First-principles data

[HSE06] hafnon (HfSiO4), diffusion of interstitial Pd, path: the lowest for long-range travel along one line, charge +2 (remark: not checked against measurements): lowest principal value of the migration dipole tensor, P_saddle − ⟨P_ground⟩ with the ground state averaged over its orientations (positive when it dilates the lattice) = -2.8 eV, intermediate principal value of the saddle-point elastic dipole tensor relative to the orientation-averaged ground state (positive = expansive) = 1.3 eV, maximum eigenvalue of the elastic dipole difference P_saddle − ⟨Pgs⟩, with ⟨ ⟩ the average over orientations (positive = expansive) = 2.0 eV
[RPBE] hcp Co in P63/mmc, In migration by the vacancy mechanism, path: the lowest for long-range travel, on Co's site, paired with a vacancy of Co (remark: a rival form or path lies close; this method missed its lab check): lowest principal value of the migration dipole tensor, P_saddle − ⟨P_ground⟩ with the ground state averaged over its orientations (positive when it dilates the lattice) = -2.1 eV, intermediate principal value of the saddle-point elastic dipole tensor relative to the orientation-averaged ground state (positive = expansive) = 3.5 eV, maximum eigenvalue of the elastic dipole difference P_saddle − ⟨Pgs⟩, with ⟨ ⟩ the average over orientations (positive = expansive) = 6.2 eV
[HSE06] cubic BN, diffusion of interstitial Cr, path: the lowest for long-range travel, charge +2 (remark: not checked against measurements): lowest principal value of the migration dipole tensor, P_saddle − ⟨P_ground⟩ with the ground state averaged over its orientations (positive when it dilates the lattice) = -19.5 eV, intermediate principal value of the saddle-point elastic dipole tensor relative to the orientation-averaged ground state (positive = expansive) = -2.0 eV, maximum eigenvalue of the elastic dipole difference P_saddle − ⟨Pgs⟩, with ⟨ ⟩ the average over orientations (positive = expansive) = 31.4 eV
[PBEsol] anatase TiO2, diffusion of interstitial Ag, path: the lowest for long-range travel, charge +2 (remark: the supercell may bias an open shell's anisotropy; not checked against measurements): lowest principal value of the migration dipole tensor, P_saddle − ⟨P_ground⟩ with the ground state averaged over its orientations (positive when it dilates the lattice) = -5.3 eV, intermediate principal value of the saddle-point elastic dipole tensor relative to the orientation-averaged ground state (positive = expansive) = 5.7 eV, maximum eigenvalue of the elastic dipole difference P_saddle − ⟨Pgs⟩, with ⟨ ⟩ the average over orientations (positive = expansive) = 11.7 eV
[HSE06] rock-salt MgO, O-vacancy-assisted migration of O-site S, path: the lowest for long-range travel, charge +2 (remark: not checked against measurements): lowest principal value of the migration dipole tensor, P_saddle − ⟨P_ground⟩ with the ground state averaged over its orientations (positive when it dilates the lattice) = -2.1 eV, intermediate principal value of the saddle-point elastic dipole tensor relative to the orientation-averaged ground state (positive = expansive) = 5.8 eV, maximum eigenvalue of the elastic dipole difference P_saddle − ⟨Pgs⟩, with ⟨ ⟩ the average over orientations (positive = expansive) = 16.3 eV
[PBEsol] alpha-Al2O3, diffusion of interstitial Co, path: the lowest for long-range travel along one line, charge +3 (remark: a change of spin could lower the barrier; the supercell may bias an open shell's anisotropy; not checked against measurements): lowest principal value of the migration dipole tensor, P_saddle − ⟨P_ground⟩ with the ground state averaged over its orientations (positive when it dilates the lattice) = 6.3 eV, intermediate principal value of the saddle-point elastic dipole tensor relative to the orientation-averaged ground state (positive = expansive) = 8.7 eV, maximum eigenvalue of the elastic dipole difference P_saddle − ⟨Pgs⟩, with ⟨ ⟩ the average over orientations (positive = expansive) = 10.2 eV
[HSE06] rutile GeO2 in No. 136, diffusion of interstitial Cr, path: the lowest for long-range travel along one line, charge +3 (remark: a rival form or path lies close; the supercell may bias an open shell's anisotropy; not checked against measurements): lowest principal value of the migration dipole tensor, P_saddle − ⟨P_ground⟩ with the ground state averaged over its orientations (positive when it dilates the lattice) = -11.3 eV, intermediate principal value of the saddle-point elastic dipole tensor relative to the orientation-averaged ground state (positive = expansive) = 5.9 eV, maximum eigenvalue of the elastic dipole difference P_saddle − ⟨Pgs⟩, with ⟨ ⟩ the average over orientations (positive = expansive) = 16.6 eV
[HSE06] diamond-cubic Ge in Fd-3m, O migration by the interstitial mechanism, path: the lowest for long-range travel, charge 0 (remark: the same calculation in r2SCAN missed its lab check): lowest principal value of the migration dipole tensor, P_saddle − ⟨P_ground⟩ with the ground state averaged over its orientations (positive when it dilates the lattice) = -9.9 eV, intermediate principal value of the saddle-point elastic dipole tensor relative to the orientation-averaged ground state (positive = expansive) = 0.5 eV, maximum eigenvalue of the elastic dipole difference P_saddle − ⟨Pgs⟩, with ⟨ ⟩ the average over orientations (positive = expansive) = 5.6 eV
[HSE06] Si2N2O in Cmc21, Ar migration by the interstitial mechanism, path: the lowest for long-range travel along one line, charge 0 (remark: not checked against measurements): lowest principal value of the migration dipole tensor, P_saddle − ⟨P_ground⟩ with the ground state averaged over its orientations (positive when it dilates the lattice) = -4.4 eV, intermediate principal value of the saddle-point elastic dipole tensor relative to the orientation-averaged ground state (positive = expansive) = 0.7 eV, maximum eigenvalue of the elastic dipole difference P_saddle − ⟨Pgs⟩, with ⟨ ⟩ the average over orientations (positive = expansive) = 6.3 eV
[r2SCAN] wurtzite GaN in P63mc, Fe migration by the interstitial mechanism, path: the lowest for long-range travel within one plane, charge +1 (remark: a rival form or path lies close; the supercell may bias an open shell's anisotropy; not checked against measurements): lowest principal value of the migration dipole tensor, P_saddle − ⟨P_ground⟩ with the ground state averaged over its orientations (positive when it dilates the lattice) = -3.2 eV, intermediate principal value of the saddle-point elastic dipole tensor relative to the orientation-averaged ground state (positive = expansive) = 2.4 eV, maximum eigenvalue of the elastic dipole difference P_saddle − ⟨Pgs⟩, with ⟨ ⟩ the average over orientations (positive = expansive) = 8.1 eV
[r2SCAN] rhombohedral perovskite LaAlO3, diffusion of interstitial Si, path: the lowest for long-range travel, charge +4 (remark: rough, as the host's stress is far from linear; depends on the cell's size; a rival form or path lies close; not checked against measurements): lowest principal value of the migration dipole tensor, P_saddle − ⟨P_ground⟩ with the ground state averaged over its orientations (positive when it dilates the lattice) = -7.8 eV, intermediate principal value of the saddle-point elastic dipole tensor relative to the orientation-averaged ground state (positive = expansive) = 6.7 eV, maximum eigenvalue of the elastic dipole difference P_saddle − ⟨Pgs⟩, with ⟨ ⟩ the average over orientations (positive = expansive) = 23.9 eV
[r2SCAN] bromellite (BeO), diffusion of interstitial Pt, path: the lowest for long-range travel within one plane, charge 0 (remark: a rival form or path lies close; not checked against measurements): lowest principal value of the migration dipole tensor, P_saddle − ⟨P_ground⟩ with the ground state averaged over its orientations (positive when it dilates the lattice) = -5.9 eV, intermediate principal value of the saddle-point elastic dipole tensor relative to the orientation-averaged ground state (positive = expansive) = -2.8 eV, maximum eigenvalue of the elastic dipole difference P_saddle − ⟨Pgs⟩, with ⟨ ⟩ the average over orientations (positive = expansive) = 6.4 eV
[PBEsol] Ni in Fm-3m, Ga migration by the vacancy mechanism, path: the lowest for long-range travel, on Ni's site, paired with a vacancy of Ni (remark: the same calculation in RPBE missed its lab check): lowest principal value of the migration dipole tensor, P_saddle − ⟨P_ground⟩ with the ground state averaged over its orientations (positive when it dilates the lattice) = -1.1 eV, intermediate principal value of the saddle-point elastic dipole tensor relative to the orientation-averaged ground state (positive = expansive) = -0.1 eV, maximum eigenvalue of the elastic dipole difference P_saddle − ⟨Pgs⟩, with ⟨ ⟩ the average over orientations (positive = expansive) = 8.3 eV
[HSE06] zinc-blende GaAs, diffusion of interstitial vanadium, path: the lowest for long-range travel, charge +2 (remark: the same calculation in r2SCAN missed its lab check): lowest principal value of the migration dipole tensor, P_saddle − ⟨P_ground⟩ with the ground state averaged over its orientations (positive when it dilates the lattice) = 2.1 eV, intermediate principal value of the saddle-point elastic dipole tensor relative to the orientation-averaged ground state (positive = expansive) = 5.6 eV, maximum eigenvalue of the elastic dipole difference P_saddle − ⟨Pgs⟩, with ⟨ ⟩ the average over orientations (positive = expansive) = 6.5 eV
[HSE06] zircon-type ZrSiO4, O-vacancy-assisted migration of O-site Cl, path: the lowest for long-range travel, charge +1 (remark: not checked against measurements): lowest principal value of the migration dipole tensor, P_saddle − ⟨P_ground⟩ with the ground state averaged over its orientations (positive when it dilates the lattice) = -11.2 eV, intermediate principal value of the saddle-point elastic dipole tensor relative to the orientation-averaged ground state (positive = expansive) = -3.7 eV, maximum eigenvalue of the elastic dipole difference P_saddle − ⟨Pgs⟩, with ⟨ ⟩ the average over orientations (positive = expansive) = 13.8 eV
[r2SCAN] zinc-blende CdTe in F-43m, B migration by the interstitial mechanism, path: the lowest for long-range travel, charge +3 (remark: not checked against measurements): lowest principal value of the migration dipole tensor, P_saddle − ⟨P_ground⟩ with the ground state averaged over its orientations (positive when it dilates the lattice) = -7.4 eV, intermediate principal value of the saddle-point elastic dipole tensor relative to the orientation-averaged ground state (positive = expansive) = -5.8 eV, maximum eigenvalue of the elastic dipole difference P_saddle − ⟨Pgs⟩, with ⟨ ⟩ the average over orientations (positive = expansive) = -1.9 eV
[PBEsol] c-BAs, diffusion of interstitial Cr, path: the lowest for long-range travel, charge +1 (remark: not checked against measurements): lowest principal value of the migration dipole tensor, P_saddle − ⟨P_ground⟩ with the ground state averaged over its orientations (positive when it dilates the lattice) = -2.0 eV, intermediate principal value of the saddle-point elastic dipole tensor relative to the orientation-averaged ground state (positive = expansive) = 8.2 eV, maximum eigenvalue of the elastic dipole difference P_saddle − ⟨Pgs⟩, with ⟨ ⟩ the average over orientations (positive = expansive) = 8.2 eV
[r2SCAN] bixbyite Sc2O3, Sc-vacancy-assisted migration of Sc-site Ca, path: the lowest for long-range travel, charge -4 (remark: the pair may not be bound; a rival form or path lies close; not checked against measurements): lowest principal value of the migration dipole tensor, P_saddle − ⟨P_ground⟩ with the ground state averaged over its orientations (positive when it dilates the lattice) = -7.9 eV, intermediate principal value of the saddle-point elastic dipole tensor relative to the orientation-averaged ground state (positive = expansive) = 3.9 eV, maximum eigenvalue of the elastic dipole difference P_saddle − ⟨Pgs⟩, with ⟨ ⟩ the average over orientations (positive = expansive) = 6.5 eV
[HSE06] zinc-blende InP, diffusion of interstitial Sb, path: the lowest for long-range travel, charge +1 (remark: a rival form or path lies close; the same calculation in r2SCAN missed its lab check): lowest principal value of the migration dipole tensor, P_saddle − ⟨P_ground⟩ with the ground state averaged over its orientations (positive when it dilates the lattice) = -7.1 eV, intermediate principal value of the saddle-point elastic dipole tensor relative to the orientation-averaged ground state (positive = expansive) = -2.3 eV, maximum eigenvalue of the elastic dipole difference P_saddle − ⟨Pgs⟩, with ⟨ ⟩ the average over orientations (positive = expansive) = 5.1 eV